compound & space group & theory & lowest zone-center optical phonon frequency (negative if imaginary) [cm-1] \\
\hline
Ga5Al7 & C2/m & MACE-MPA-0 (machine-learned potential) & 30.75 \\
Au2InSn & Pmmn & PET-OMAD-S (machine-learned potential) & 33.87 \\
Sn2OFBr & Cmme & GGA-PBEsol & 38.57 \\
CaAlSi & I4_1md & SevenNet-0 (machine-learned potential) & 89.88 \\